DFT results

When the dissociation of adsorbed CH$_{2}$NH into adsorbed CH$_{2}$N and H on Si/Ti-terminated C54 TiSi$_{2}$(131) (a < b < c setting) is calculated with harmonic transition-state theory on rev-vdW-DF2 (remark: this method missed its lab check on barriers), the log10 k$_{f}$(200 °C) in s⁻¹ is -0.3, the log10 k$_{f}$(300 °C) in s⁻¹ is 2.1, the log10 k$_{f}$(400 °C) in s⁻¹ is 3.8, the log10 of the reverse reaction rate per site in s⁻¹ at unit coverages and 300 °C is -1.7 and the log10 of the reactive uptake coefficient per gas-surface collision at T = 300 °C is 0.0.